Computed values

Task: estimate the DFT-HSE06 result for Nb on Hf's site next to S on O's site in monoclinic HfO2 in P21/c (charge 0, spin 1/2, on the O site with 3 Hf at a mean 2.08 Å, about C1 symmetry, nucleus: Hf with 7 O at 2.04 to 2.23 Å, 3.49 Å from the atom with the most spin) (remark: hardly checked against measurements for such a metal; the isotropic part lacks core polarization).
Answer: Hf-177 isotropic HFCC 12.2 MHz and ¹⁷⁷Hf dipolar HFC A_dip (A∥ = A_iso + 2A_dip) 0.44 MHz

Q: What does DFT-HSE06 give for Mn_Hf in zircon-type HfSiO4 (charge 0, spin 3/2, about C2v symmetry, nucleus: Hf with 8 O at 2.09 to 2.27 Å, 3.47 Å from the atom with the most spin, mean of 2 alike) (remark: hardly checked against measurements for such a metal; the isotropic part lacks core polarization)?
A: The Hf-177 isotropic HFCC is 2.42 MHz and the ¹⁷⁷Hf dipolar HFC A_dip (A∥ = A_iso + 2A_dip) is 0.21 MHz.

Task: estimate the PBEsol on HSE06 geometries result for the (W_Hf–Sr_Hf) defect complex in HfZrO4 in No. 7 (polar orthorhombic phase, Hf and Zr in alternate (001) planes, charge -2, spin 1, about C1 symmetry, nucleus: Hf with 7 O at 2.04 to 2.25 Å, 3.49 Å from the atom with the most spin) (remark: hardly checked against measurements for such a metal; the isotropic part lacks core polarization).
Answer: Hf-177 isotropic HFCC 7.33 MHz and ¹⁷⁷Hf dipolar HFC A_dip (A∥ = A_iso + 2A_dip) 0.41 MHz